Calculations on the reaction O-H* + MoO2Br2 → O-MoO2Br* + HBr at a full inhibitor layer of bis(dimethylamino)dimethylsilane (bound by SiMe2(NMe2)2 + H* → SiC4H12N* + C2H7N; 1.8 per nm²), less one molecule per cell, on amorphous Al2O3 with 7.2 OH/nm² (A = 1.11 nm² per cell) with optB88-vdW//r²SCAN+rVV10 (remark: not checked against measurements; one patch of a glass that a learned potential made; the slab has a lower form) yield a transition-state energy relative to the separated reactants of -0.80 eV, an activation barrier from the adsorbed state of 0.68 eV, a change in transition-state energy on inhibition, inhibited minus uninhibited, most favourable site on each surface of 0.15 eV, a reaction energy from the separated reactants to the adsorbed products of -1.31 eV and an E(separated products) − E(separated reactants) of -0.88 eV.